Sr<sub>2</sub>AuAl(11-20) (R3m, #160), 6.7 Å film | r2SCAN+SOC | density of states within about 0.2 eV of the Fermi level 0.862 states/eV per atom